{"formula": "a-InGaZnO4 at a low density of 4.75 g/cm³", "case": "Ga atom (neighbours O at 1.84, 1.86 and 1.87 Å; H at 1.57 Å; nearest metal Zn at 3.14 Å; 1.57 Å from the defect) at an O vacancy holding one H (charge -1; as H on metal; the missing O was bonded to 2 In, 1 Ga and 1 Zn; nearest metals Zn at 2.1 Å, Ga at 2.2 Å, In at 2.6 Å, Ga at 3.2 Å and In at 3.2 Å)", "xc": "HSE06 on r²SCAN geometries", "remark": "such values missed their lab check; a learned potential made the glass; it may ionize in a larger cell; metals trap two of the electrons, and in HSE06 such forms are almost never as stable as charge +1; includes a lasting rearrangement of the glass", "⁷¹Ga QCC (C_Q) [MHz]": -15.9, "η_Q": 0.63}
{"formula": "low-k organosilicate glass (SiCOH) with a 2:3 CH3:Si ratio (Si27C18O45H54 supercell)", "case": "reaction Si-O + H2O → Si-OH + H-O of one molecule with one Si-O bond, at one 1.64 Å bond picked for a low product, with the attacked Si bonded to 3 O and 1 C, and the leaving O to 2 Si at an angle of 140° to the bond", "xc": "PBE0-D3(BJ) on r²SCAN+rVV10 geometries", "remark": "not checked against measurements; the glass is a bond-switching model", "encounter complex energy relative to the infinitely separated molecule and glass [eV]": -0.34}